## an isolated pair of neutral Br and Xe atoms, lowest electronic state found, relative to the separate atoms
scalar-relativistic r²SCAN results
remark: not checked against measurements
potential energy of interaction with the atoms 0.3 Å apart: 11009.1 eV
potential energy of interaction with the atoms 0.35 Å apart: 7516.2 eV
potential energy of interaction with the atoms 0.4 Å apart: 5207.2 eV
potential energy of interaction with the atoms 0.45 Å apart: 3685.7 eV
potential energy of interaction with the atoms 0.5 Å apart: 2703.3 eV
potential energy of interaction with the atoms 0.6 Å apart: 1564.1 eV

## an isolated pair of neutral Ta and Ir atoms, lowest electronic state found, relative to the separate atoms
scalar-relativistic PBE0 results
remark: not checked against measurements
potential energy of interaction with the atoms 0.45 Å apart: 7415.0 eV
potential energy of interaction with the atoms 0.5 Å apart: 5212.8 eV
potential energy of interaction with the atoms 0.6 Å apart: 2628.6 eV
potential energy of interaction with the atoms 0.7 Å apart: 1424.4 eV
potential energy of interaction with the atoms 0.8 Å apart: 806.0 eV
potential energy of interaction with the atoms 0.9 Å apart: 467.6 eV

## neutral Fe atom interacting with a neutral Co atom in vacuum, lowest electronic state found, relative to the separate atoms
scalar-relativistic ωB97M-V results
remark: not checked against measurements
potential energy of interaction with the atoms 1.2 Å apart: 21.20 eV
potential energy of interaction with the atoms 1.3 Å apart: 13.35 eV
potential energy of interaction with the atoms 1.4 Å apart: 8.142 eV
potential energy of interaction with the atoms 1.5 Å apart: 5.061 eV
potential energy of interaction with the atoms 1.6 Å apart: 2.984 eV
potential energy of interaction with the atoms 1.8 Å apart: 0.621 eV

## an isolated pair of neutral Sb and Hg atoms, lowest electronic state found, relative to the separate atoms
scalar-relativistic ωB97M-V results
remark: not checked against measurements
potential energy of interaction with the atoms 1.5 Å apart: 40.27 eV
potential energy of interaction with the atoms 1.6 Å apart: 26.41 eV
potential energy of interaction with the atoms 1.8 Å apart: 11.30 eV
potential energy of interaction with the atoms 2 Å apart: 4.728 eV
potential energy of interaction with the atoms 2.2 Å apart: 1.948 eV
potential energy of interaction with the atoms 2.4 Å apart: 0.878 eV

## an isolated pair of neutral S and Sr atoms, lowest electronic state found, relative to the separate atoms
scalar-relativistic CCSD(T) results
remark: not checked against measurements
potential energy of interaction with the atoms 1.1 Å apart: 83.06 eV
potential energy of interaction with the atoms 1.2 Å apart: 54.67 eV
potential energy of interaction with the atoms 1.3 Å apart: 36.40 eV
potential energy of interaction with the atoms 1.4 Å apart: 24.77 eV
potential energy of interaction with the atoms 1.5 Å apart: 16.83 eV
potential energy of interaction with the atoms 1.6 Å apart: 11.18 eV

## an isolated pair of neutral Rh and Pb atoms, lowest electronic state found, relative to the separate atoms
scalar-relativistic MP2 results
remark: not checked against measurements; lacks spin-orbit coupling, which matters here; far from CCSD(T), as second order isn't enough
potential energy of interaction with the atoms 1.8 Å apart: 4.323 eV
potential energy of interaction with the atoms 2 Å apart: -1.779 eV
potential energy of interaction with the atoms 2.2 Å apart: -4.185 eV

## neutral Mg atom interacting with a neutral W atom in vacuum, lowest electronic state found, relative to the separate atoms
scalar-relativistic CCSD(T) results
remark: not checked against measurements
potential energy of interaction with the atoms 0.6 Å apart: 699.6 eV
potential energy of interaction with the atoms 0.7 Å apart: 406.5 eV
potential energy of interaction with the atoms 0.8 Å apart: 253.2 eV

## neutral Ca atom interacting with a neutral Xe atom in vacuum, lowest electronic state found, relative to the separate atoms
scalar-relativistic MP2 results
remark: not checked against measurements
potential energy of interaction with the atoms 1.2 Å apart: 97.64 eV
potential energy of interaction with the atoms 1.3 Å apart: 70.18 eV
potential energy of interaction with the atoms 1.4 Å apart: 51.64 eV
potential energy of interaction with the atoms 1.5 Å apart: 37.46 eV
potential energy of interaction with the atoms 1.6 Å apart: 27.28 eV
potential energy of interaction with the atoms 1.8 Å apart: 14.67 eV